Simulation summary

LiNbO3-type lithium tantalate, In atom occupying a Li lattice site ($\mathrm{In_{Li}}$); DFT (r2SCAN); d$_{NN}$(In–O) at q = +2 2.07 angstrom; In displacement from the ideal lattice site, charge state +2 0.08 angstrom; d$_{NN}$(In–O) at q = +1 2.08 angstrom; In displacement from the ideal lattice site, charge state +1 0.05 angstrom; d$_{NN}$(In–O) at q = 0 2.29 angstrom; In displacement from the ideal lattice site, charge state 0 0.46 angstrom
YAG (Y3Al5O12) (Ia-3d), In on Al's site, on the 16a site with 6 O neighbours at a mean 1.92 Å; DD-RSH-CAM (remark: this charge state isn't settled); d$_{NN}$(In–O) at q = +2 2.00 angstrom; In displacement from the ideal lattice site, charge state +2 0.34 angstrom; d$_{NN}$(In–O) at q = +1 2.11 angstrom; In displacement from the ideal lattice site, charge state +1 0.02 angstrom; d$_{NN}$(In–O) at q = 0 2.11 angstrom; In displacement from the ideal lattice site, charge state 0 0.00 angstrom
zinc orthostannate (Zn$_{2}$SnO$_{4}$) (P4$_{1}$22), In atom occupying a Zn lattice site ($\mathrm{In_{Zn}}$), Wyckoff 4a site, 6-fold coordinated by O, mean neighbour distance 2.13 Å; DFT (r2SCAN); d$_{NN}$(In–O) at q = +1 2.11 angstrom; In displacement from the ideal lattice site, charge state +1 0.02 angstrom
α-tellurium dioxide (P4$_{1}$2$_{1}$2), In atom occupying a Te lattice site ($\mathrm{In_{Te}}$); DFT (r2SCAN) (remark: this charge state isn't settled); d$_{NN}$(In–O) at q = +1 2.08 angstrom; In displacement from the ideal lattice site, charge state +1 0.11 angstrom
magnesium oxide (MgO), In atom occupying a Mg lattice site ($\mathrm{In_{Mg}}$); DFT (r2SCAN) (remark: this charge state isn't settled); d$_{NN}$(In–O) at q = 0 2.26 angstrom; In displacement from the ideal lattice site, charge state 0 0.00 angstrom
trigonal lithium niobate, In atom occupying a Nb lattice site ($\mathrm{In_{Nb}}$); hybrid DFT (HSE06); d$_{NN}$(In–O) at q = +4 2.01 angstrom; In displacement from the ideal lattice site, charge state +4 0.55 angstrom; d$_{NN}$(In–O) at q = +3 2.03 angstrom; In displacement from the ideal lattice site, charge state +3 0.49 angstrom; d$_{NN}$(In–O) at q = +2 2.02 angstrom; In displacement from the ideal lattice site, charge state +2 0.30 angstrom
cubic SrTiO3 (Pm-3m), In on Sr's site; DFT (r2SCAN); d$_{NN}$(In–O) at q = +1 2.24 angstrom; In displacement from the ideal lattice site, charge state +1 0.44 angstrom
zircon (ZrSiO$_{4}$), In atom occupying a Zr lattice site ($\mathrm{In_{Zr}}$); DD-RSH-CAM; d$_{NN}$(In–O) at q = +1 2.08 angstrom; In displacement from the ideal lattice site, charge state +1 0.27 angstrom; d$_{NN}$(In–O) at q = 0 2.13 angstrom; In displacement from the ideal lattice site, charge state 0 0.14 angstrom; d$_{NN}$(In–O) at q = -1 2.18 angstrom; In displacement from the ideal lattice site, charge state -1 0.00 angstrom